r2SCAN+rVV10 gives an adsorbed gold cluster of 4 atoms on the clean Ti-terminated TiN(111) surface (lowest form found, unreacted with the surface) (remark: this method missed its lab check; the slab's magnetism may be an artefact) a per-atom dissociation energy of the supported cluster into isolated adatoms of 0.11 eV, an energy per metal atom referenced to the bulk phase of the metal of -0.83 eV, a binding energy per atom relative to free atoms (positive = bound) of 4.65 eV and a splitting energy into 2-atom + 2-atom adsorbed clusters of 0.22 eV.
HSE06 on r2SCAN geometries predicts that R3m-phase InGaZnO4 doped on the Ga site at Sn/(Sn + Ga) = 25 at.% (3.1×10²¹ Sn atoms/cm³) (crystal with Ga and Zn in separate layers, periodic array of neutral dopants, at the undoped r2SCAN lattice, no spin-orbit coupling) (remark: this method missed its lab check) has a calculated energy gap change of the dopant-free host with an equal number of excess electrons in a homogeneous neutralizing background of -0.244 eV, an optical band gap widening (undoped host, same electron concentration, jellium background) of 1.878 eV, an optical effective mass m*_opt of the dopant-free host with as many extra electrons and a uniform neutralizing background of 0.610 m₀ and a bare plasma frequency ωp of the dopant-free host with equally many electrons in jellium of 2.63 eV.